Simulation summary

With r2SCAN, we obtain for the (110) WVO₄ surface [I4₁md] (4.7 Å thick layer) a net magnetization of 0.17 μB/atom.

Calculations on a thin film exposing the (101̄1) face of Mn₃Sn₂ (roughly 9 Å in thickness, outermost Sn sites occupied by Si) with PBEsol (remark: doubtful) yield a net magnetization of 0.17 μB/atom.